Computed values

Sr2Ag4In3Ga in P-4m2 was studied in r2SCAN, where its Ag 4d orbital occupancy per atom equals 9.8, its centroid of the occupied Ag 4d PDOS (E_F = 0) equals -5.11 eV, its In 5s orbital occupancy per atom equals 1.5, its centroid of the occupied In 5s PDOS (E_F = 0) equals -5.55 eV, its In 5p orbital occupancy per atom equals 2.6 and its centroid of the occupied In 5p PDOS (E_F = 0) equals -2.18 eV.